| compound | system | theory | remark | isotropic ⁶⁹Ga hyperfine coupling a [MHz] | axial ⁶⁹Ga hyperfine coupling b (A∥ = a + 2b) [MHz] |
|---|---|---|---|---|---|
| gallium mononitride | In–vacancy defect pair (In_Ga–V_N), charge +2, spin 1/2, about Cs symmetry, nucleus: Ga with 4 N at 1.94 to 1.95 Å, 3.29 Å from the atom with the most spin, mean of 2 alike | DFT-HSE06 | rough, as it's sensitive to the k-mesh; the isotropic part lacks core polarization | 16.9 | 1.70 |